When an interfacial N dangling bond backed by three Ga, with F added, in SiO2 on the polar faces of Al0.25Ga0.75N (1.1 Å inside Al0.25Ga0.75N from interface 2, SiO2/Al0.25Ga0.75N on the (000-1) N face) is calculated with hybrid DFT (HSE06) (remark: one site in one model; shallow levels aren't counted; a lower structure may be missing; the passivant doesn't stay bonded at the defect; the defect moves or rebonds away from this site; a nearby site is lower; a lower state of another sort isn't counted), the stable charge with the Fermi level at the VBM of Al0.25Ga0.75N is 0.00 e and the stable charge with the Fermi level at the CBM of Al0.25Ga0.75N is -2 e.
When an O vacancy with added H near the Al2O3/Al0.25Ga0.75N(0001) interface (0.8 Å into amorphous Al2O3 from interface 1 (Ga face, (0001), of Al0.25Ga0.75N)) is calculated with TASK (remark: one site in one model; shallow levels aren't counted; the passivant doesn't stay bonded at the defect; a nearby site is lower; a lower state of another sort isn't counted), the stable charge with the Fermi level at the VBM of Al0.25Ga0.75N is 3 e and the stable charge with the Fermi level at the CBM of Al0.25Ga0.75N is 1 e.